Task: estimate the TM result for NpP (space group P63/mmc).
Answer: calculated E_g 0.00 eV

Q: What does mBJ give for orthorhombic Pb4SSe4Sr (space group Immm) (-3% isotropic strain within the (100) plane)?
A: The directional harmonic mean hole mass ⟨1/m_h*⟩⁻¹ is 0.237 mₑ.

Q: What does HSE06 hybrid DFT give for orthorhombic Au2I4KTl (space group I222) (-1.2% isotropic strain within the (010) plane)?
A: The largest Tl–ligand distance in the first coordination shell is 4.509 Å and the out-of-plane strain ε_⊥ for the (010) orientation is 1.045 %.

Task: estimate the WC result for monoclinic Al2C3Zr2 (space group C2/m) (remark: doubtful: it includes the strain energy of another functional's geometry).
Answer: heat of formation -0.41 eV per atom

Q: What does r2SCAN meta-GGA give for tetragonal Ca3Fe2O9Ru (space group P4/mmm)?
A: The DOS near E_F (about ±0.4 eV) is 0.225 states/eV per atom, the degree of spin polarisation around E_F is 1.34 % and the maximum local spin moment is 3.365 μB.

Q: What does GGA-PBEsol give for L12 FePt3 (space group Pm-3m) (+1.6% biaxial strain in the (001) plane) (remark: not the ground state; doubtful)?
A: The magneto-crystalline anisotropy energy per atom (positive values indicate an easy axis) is -0.274 meV atom⁻¹, the magnetocrystalline anisotropy energy per unit volume (positive values favor an easy axis) is -3.025 MJ/m³ and the orbital moment of the most magnetic element is 0.073 μB.
Experiment gives FePt3 (chemically disordered, Fm-3m) a magnetic anisotropy constant of 0.006 MJ/m³ (film, uniaxial Ku, disordered by ion irradiation).

Task: estimate the r2SCAN meta-GGA result for La2Pd2Ag (space group Cmmm) (-3% biaxial strain in the (001) plane, other dimensions held).
Answer: calculated E_g 0.00 eV

Q: What does DFT-LDA give for monoclinic C8H18N2Te4 (space group C2/m)?
A: The electron effective mass is 1.20 mₑ.